First-principles data

O vacancy with added 2 H near the interface of amorphous Al2O3 on ZnO(11-20), 0.5 Å into the ZnO from interface 1 by HSE (remark: one site in one model; a metastable level; the passivant doesn't stay bonded at the defect; this method missed its lab check) => transition level above valence band of ZnO (+3/+2) 0.62 eV